DFT results

amorphous Ga-Zn oxide (Ga:Zn = 2:1), O atom (of a hydroxyl; neighbours Ga at 1.84 Å (which has 4 O), Ga at 1.92 Å (5 O); H at 0.993 Å; 0.99 Å from the defect) at interstitial H (charge +1; as a hydroxyl; nearest metals Ga at 2.3 Å, Ga at 2.4 Å, Ga at 2.6 Å, Ga at 3.3 Å and Ga at 3.3 Å) / LAK with a full core hole on r²SCAN geometries (remark: such values missed their lab check; a learned potential made the glass) / O K-edge NEXAFS onset shift referenced to the same atom without the defect 1.25 eV / ΔE$_{centroid}$ (O K-edge XAS, relative to the same atom without the defect) 0.95 eV
a-InGaZnO$_{4}$ (cooling rate 3 K/ps), O atom (neighbours Ga at 2.00 Å (which has 5 O), Zn at 2.10 Å (4 O), In at 2.14 Å (5 O), In at 2.43 Å (6 O); 1.91 Å from the defect) at an O vacancy (charge +2; the missing O was bonded to 2 In and 2 Ga; nearest metals Ga at 2.0 Å, Ga at 2.3 Å, In at 2.5 Å, In at 2.5 Å and Ga at 3.0 Å) / LAK with a full core hole on r²SCAN geometries (remark: such values missed their lab check; a learned potential made the glass) / O K-edge NEXAFS onset shift referenced to the same atom without the defect 0.01 eV / ΔE$_{centroid}$ (O K-edge XAS, relative to the same atom without the defect) -0.05 eV
amorphous indium-zinc oxide (1:5 In:Zn), O atom (of a hydroxyl; neighbours Zn at 1.99 Å (which has 4 O), Zn at 2.15 Å (4 O), Zn at 2.18 Å (5 O); H at 0.997 Å; 1.0 Å from the defect) at interstitial H (charge +1; as a hydroxyl; nearest metals Zn at 2.2 Å, Zn at 2.4 Å, Zn at 2.6 Å, Zn at 2.7 Å and In at 2.8 Å) / LAK with a full core hole on r²SCAN geometries (remark: such values missed their lab check; a learned potential made the glass) / O K-edge NEXAFS onset shift referenced to the same atom without the defect 2.19 eV / ΔE$_{centroid}$ (O K-edge XAS, relative to the same atom without the defect) 0.78 eV
amorphous In-Ga oxide (In:Ga = 1:2), O atom (neighbours Ga at 1.82 Å (which has 4 O), Ga at 1.84 Å (4 O); 3.78 Å from the defect) at an O vacancy (charge 0; the missing O was bonded to 2 In and 1 Ga; nearest metals In at 1.6 Å, Ga at 1.8 Å, In at 2.7 Å, Ga at 3.0 Å and Ga at 3.3 Å) / r²SCAN with a full core hole (remark: such values missed their lab check; a learned potential made the glass) / O K-edge NEXAFS onset shift referenced to the same atom without the defect -0.31 eV / ΔE$_{centroid}$ (O K-edge XAS, relative to the same atom without the defect) -0.19 eV
amorphous InGaZnO_x (In/Ga/Zn molar ratio 10/1/1), O atom (neighbours In at 2.11 Å (which has 5 O), In at 2.20 Å (5 O), In at 2.21 Å (5 O), In at 2.30 Å (4 O); 2.7 Å from the defect) at an O vacancy (charge 0; the missing O was bonded to 4 In; nearest metals In at 1.5 Å, In at 1.9 Å, In at 2.4 Å, In at 2.6 Å and In at 3.7 Å) / LAK with a full core hole on r²SCAN geometries (remark: such values missed their lab check; a learned potential made the glass; includes a lasting rearrangement of the glass) / O K-edge NEXAFS onset shift referenced to the same atom without the defect -0.39 eV / ΔE$_{centroid}$ (O K-edge XAS, relative to the same atom without the defect) -0.17 eV
amorphous indium-zinc oxide (5:1 In:Zn), O atom (neighbours Zn at 2.04 Å (which has 4 O), In at 2.07 Å (5 O), In at 2.16 Å (6 O), In at 2.52 Å (6 O); 2.38 Å from the defect) at an O vacancy (charge +2; the missing O was bonded to 4 In; nearest metals In at 2.4 Å, In at 2.4 Å, In at 2.5 Å, In at 2.6 Å and Zn at 3.7 Å) / r²SCAN with a full core hole (remark: such values missed their lab check; a learned potential made the glass) / O K-edge NEXAFS onset shift referenced to the same atom without the defect -0.53 eV / ΔE$_{centroid}$ (O K-edge XAS, relative to the same atom without the defect) -0.18 eV
amorphous indium-gallium oxide (2:1 In:Ga), O atom (neighbours Ga at 1.79 Å (which has 4 O), In at 2.04 Å (5 O), In at 2.27 Å (4 O); 3.27 Å from the defect) at an O vacancy (charge 0; the missing O was bonded to 2 In and 1 Ga; nearest metals In at 1.7 Å, In at 1.9 Å, Ga at 2.0 Å, In at 3.6 Å and In at 3.8 Å) / r²SCAN with a full core hole (remark: such values missed their lab check; a learned potential made the glass) / O K-edge NEXAFS onset shift referenced to the same atom without the defect -0.48 eV / ΔE$_{centroid}$ (O K-edge XAS, relative to the same atom without the defect) 0.06 eV
amorphous gallium-zinc oxide (5:1 Ga:Zn), O atom (neighbours Ga at 1.90 Å (which has 4 O), Ga at 1.90 Å (5 O), Ga at 2.12 Å (5 O), Zn at 2.14 Å (4 O); 3.09 Å from the defect) at an O vacancy (charge +2; the missing O was bonded to 3 Ga and 1 Zn; nearest metals Ga at 2.1 Å, Ga at 2.3 Å, Ga at 2.8 Å, Zn at 2.9 Å and Ga at 3.1 Å) / LAK with a full core hole on r²SCAN geometries (remark: such values missed their lab check; a learned potential made the glass; includes a lasting rearrangement of the glass) / O K-edge NEXAFS onset shift referenced to the same atom without the defect 0.26 eV / ΔE$_{centroid}$ (O K-edge XAS, relative to the same atom without the defect) 0.02 eV
amorphous InGaZnO_x (In/Ga/Zn molar ratio 3/2/1), O atom (of a hydroxyl; neighbours Ga at 1.92 Å (which has 4 O), In at 2.17 Å (6 O), In at 2.46 Å (6 O); H at 0.998 Å; 1.0 Å from the defect) at interstitial H (charge +1; as a hydroxyl; nearest metals Ga at 2.5 Å, In at 2.6 Å, Ga at 2.6 Å, In at 2.7 Å and In at 2.8 Å) / r²SCAN with half a core hole (remark: such values missed their lab check; a learned potential made the glass) / O K-edge NEXAFS onset shift referenced to the same atom without the defect 2.31 eV / ΔE$_{centroid}$ (O K-edge XAS, relative to the same atom without the defect) 1.53 eV
amorphous In-Ga-Zn oxide (In:Ga:Zn = 2:3:1), hydroxyl's O at interstitial H (charge +1) / LAK with a full core hole on r²SCAN geometries (remark: such values missed their lab check; a learned potential made the glass; some sites aren't minima in HSE06; some sites include a lasting rearrangement of the glass) / average defect-induced shift in the absorption onset of the O K edge, same atom with and without the defect, for the 4 absorbing sites bonded to 2 Ga 1.67 eV / shift in the O K-edge absorption threshold from that of the same atom with no defect, average of the 3 sites with bonds to 2 indium and 1 zinc atoms 2.10 eV / average defect-induced shift in the absorption onset of the O K edge, same atom with and without the defect, for the 6 absorbing sites bonded to 3 In 2.32 eV / shift in the O K-edge absorption threshold from that of the same atom with no defect, average of the 9 sites with bonds to 1 indium and 1 gallium atoms 2.02 eV / shift in the O K-edge absorption threshold from that of the same atom with no defect, average of the 3 sites with bonds to 1 indium and 2 gallium atoms 2.21 eV / averaged shift in the absorption threshold energy of the O K edge relative to the same atom without the defect, 4 sites bonded to 1 In, 1 Ga and 1 Zn 1.97 eV
amorphous In-Ga-Zn oxide (In:Ga:Zn = 1:4:1), O atom (neighbours Ga at 1.90 Å (which has 4 O), Zn at 1.99 Å (5 O), Ga at 2.00 Å (3 O); 2.53 Å from the defect) at an O vacancy (charge 0; the missing O was bonded to 3 Ga; nearest metals Ga at 2.2 Å, Ga at 2.3 Å, Ga at 2.3 Å, Zn at 2.8 Å and Ga at 3.1 Å) / r²SCAN with a full core hole (remark: such values missed their lab check; a learned potential made the glass; includes a lasting rearrangement of the glass) / O K-edge NEXAFS onset shift referenced to the same atom without the defect -1.13 eV / ΔE$_{centroid}$ (O K-edge XAS, relative to the same atom without the defect) -0.35 eV
amorphous In-Ga-Zn oxide (In:Ga:Zn = 2:1:1), O atom (neighbours Ga at 1.90 Å (which has 4 O), In at 2.11 Å (5 O), In at 2.21 Å (6 O), Zn at 2.25 Å (5 O); 3.72 Å from the defect) at an O vacancy (charge 0; the missing O was bonded to 2 In, 1 Ga and 1 Zn; nearest metals Ga at 2.2 Å, Zn at 2.2 Å, In at 2.3 Å, In at 2.6 Å and In at 3.0 Å) / r²SCAN with a full core hole (remark: such values missed their lab check; a learned potential made the glass; includes a lasting rearrangement of the glass) / O K-edge NEXAFS onset shift referenced to the same atom without the defect 0.38 eV / ΔE$_{centroid}$ (O K-edge XAS, relative to the same atom without the defect) -0.11 eV
amorphous gallium-zinc oxide (1:5 Ga:Zn), O atom (neighbours Ga at 1.85 Å (which has 4 O), Zn at 1.94 Å (4 O), Zn at 1.99 Å (4 O); 2.36 Å from the defect) at an O vacancy (charge +2; the missing O was bonded to 1 Ga and 2 Zn; nearest metals Zn at 2.0 Å, Zn at 2.7 Å, Ga at 2.7 Å, Zn at 2.8 Å and Zn at 3.0 Å) / r²SCAN with half a core hole (remark: such values missed their lab check; a learned potential made the glass; includes a lasting rearrangement of the glass) / O K-edge NEXAFS onset shift referenced to the same atom without the defect -0.21 eV / ΔE$_{centroid}$ (O K-edge XAS, relative to the same atom without the defect) 0.08 eV
amorphous InGaZnO_x (In/Ga/Zn molar ratio 5/1/3), O atom (of a hydroxyl; neighbours In at 2.21 Å (which has 6 O), In at 2.24 Å (5 O), In at 2.37 Å (6 O); H at 0.992 Å; 0.99 Å from the defect) at interstitial H (charge +1; as a hydroxyl; nearest metals Ga at 2.5 Å, In at 2.6 Å, In at 2.6 Å, In at 2.9 Å and In at 3.1 Å) / r²SCAN with half a core hole (remark: such values missed their lab check; a learned potential made the glass) / O K-edge NEXAFS onset shift referenced to the same atom without the defect 1.88 eV / ΔE$_{centroid}$ (O K-edge XAS, relative to the same atom without the defect) 1.61 eV
amorphous gallium-zinc oxide (1:1 Ga:Zn), O atom (of a hydroxyl; neighbours Zn at 2.05 Å (which has 4 O), Zn at 2.05 Å (4 O), Ga at 2.19 Å (5 O); H at 0.977 Å; 0.98 Å from the defect) at interstitial H (charge +1; as a hydroxyl; nearest metals Zn at 2.4 Å, Zn at 2.4 Å, Zn at 2.5 Å, Ga at 2.6 Å and Ga at 2.7 Å) / LAK with a full core hole on r²SCAN geometries (remark: such values missed their lab check; a learned potential made the glass; includes a lasting rearrangement of the glass) / O K-edge NEXAFS onset shift referenced to the same atom without the defect 1.45 eV / ΔE$_{centroid}$ (O K-edge XAS, relative to the same atom without the defect) 0.60 eV
amorphous InGaZnO_x (In/Ga/Zn molar ratio 3/1/1), hydroxyl's O at interstitial H (charge +1) / r²SCAN with a full core hole (remark: such values missed their lab check; a learned potential made the glass; some sites aren't minima in HSE06; some sites include a lasting rearrangement of the glass) / E$_{onset}$(defect) − E$_{onset}$(defect-free) for the O K edge of the same atom, averaged over 32 sites 1.90 eV / ΔE$_{onset}$ (O K-edge XAS, same atom with defect minus without, min over 32 sites) 0.93 eV / O K-edge absorption onset shift relative to the same atom without the defect, maximum over 32 sites 2.43 eV / 1σ(ΔE$_{onset}$) for O K-edge absorption over 32 sites 0.34 eV / shift in the O K-edge absorption threshold from that of the same atom with no defect, average of the 5 sites with bonds to 2 indium and 1 zinc atoms 1.92 eV / average defect-induced shift in the absorption onset of the O K edge, same atom with and without the defect, for the 13 absorbing sites bonded to 3 In 1.98 eV
amorphous gallium-zinc oxide (1:2 Ga:Zn), O atom (of a hydroxyl; neighbours Ga at 1.94 Å (which has 5 O), Ga at 2.03 Å (6 O), Zn at 2.10 Å (4 O); H at 0.973 Å; 0.97 Å from the defect) at interstitial H (charge +1; as a hydroxyl; nearest metals Ga at 2.5 Å, Zn at 2.6 Å, Zn at 2.7 Å, Ga at 2.8 Å and Zn at 3.0 Å) / r²SCAN with half a core hole (remark: such values missed their lab check; a learned potential made the glass; includes a lasting rearrangement of the glass) / O K-edge NEXAFS onset shift referenced to the same atom without the defect 1.98 eV / ΔE$_{centroid}$ (O K-edge XAS, relative to the same atom without the defect) 1.05 eV
amorphous indium-gallium oxide (3:1 In:Ga), O atom (of a hydroxyl; neighbours In at 2.24 Å (which has 6 O), In at 2.28 Å (5 O), In at 2.33 Å (6 O); H at 1.004 Å; 1.0 Å from the defect) at interstitial H (charge +1; as a hydroxyl; nearest metals In at 2.6 Å, In at 2.6 Å, In at 2.6 Å, In at 2.8 Å and In at 3.2 Å) / LAK with a full core hole on r²SCAN geometries (remark: such values missed their lab check; a learned potential made the glass; includes a lasting rearrangement of the glass) / O K-edge NEXAFS onset shift referenced to the same atom without the defect 1.64 eV / ΔE$_{centroid}$ (O K-edge XAS, relative to the same atom without the defect) 1.11 eV
amorphous InGaZnO_x (In/Ga/Zn molar ratio 3/1/2), O atom (neighbours Ga at 1.89 Å (which has 4 O), Zn at 1.95 Å (4 O), Ga at 1.95 Å (5 O); 2.87 Å from the defect) at an O vacancy (charge +2; the missing O was bonded to 1 In, 1 Ga and 2 Zn; nearest metals Zn at 2.6 Å, Zn at 2.9 Å, Ga at 3.1 Å, In at 3.1 Å and In at 3.4 Å) / r²SCAN with a full core hole (remark: such values missed their lab check; a learned potential made the glass; includes a lasting rearrangement of the glass) / O K-edge NEXAFS onset shift referenced to the same atom without the defect -0.31 eV / ΔE$_{centroid}$ (O K-edge XAS, relative to the same atom without the defect) 0.23 eV
amorphous In-Zn oxide (In:Zn = 2:1), O atom (neighbours Zn at 1.92 Å (which has 3 O), In at 2.06 Å (6 O), In at 2.09 Å (4 O); 2.63 Å from the defect) at an O vacancy (charge +2; the missing O was bonded to 3 In; nearest metals In at 2.4 Å, In at 2.5 Å, Zn at 2.8 Å, In at 3.2 Å and In at 3.4 Å) / r²SCAN with half a core hole (remark: such values missed their lab check; a learned potential made the glass) / O K-edge NEXAFS onset shift referenced to the same atom without the defect 0.05 eV / ΔE$_{centroid}$ (O K-edge XAS, relative to the same atom without the defect) -0.25 eV
amorphous indium-gallium oxide (1:5 In:Ga), O atom (of a hydroxyl; neighbours Ga at 1.84 Å (which has 4 O), Ga at 1.89 Å (5 O); H at 1.027 Å; 1.03 Å from the defect) at interstitial H (charge +1; as a hydroxyl; nearest metals Ga at 2.3 Å, Ga at 2.5 Å, In at 2.8 Å, Ga at 2.8 Å and In at 3.3 Å) / r²SCAN with a full core hole (remark: such values missed their lab check; a learned potential made the glass; includes a lasting rearrangement of the glass) / O K-edge NEXAFS onset shift referenced to the same atom without the defect 0.69 eV / ΔE$_{centroid}$ (O K-edge XAS, relative to the same atom without the defect) 1.33 eV
amorphous InGaZnO_x (In/Ga/Zn molar ratio 4/1/1), O atom (neighbours In at 2.02 Å (which has 5 O), In at 2.03 Å (6 O), Zn at 2.09 Å (5 O); 3.99 Å from the defect) at an O vacancy (charge +2; the missing O was bonded to 4 In; nearest metals In at 2.0 Å, In at 2.6 Å, In at 2.6 Å, In at 2.7 Å and In at 3.6 Å) / LAK with a full core hole on r²SCAN geometries (remark: such values missed their lab check; a learned potential made the glass; includes a lasting rearrangement of the glass) / O K-edge NEXAFS onset shift referenced to the same atom without the defect -0.20 eV / ΔE$_{centroid}$ (O K-edge XAS, relative to the same atom without the defect) -0.19 eV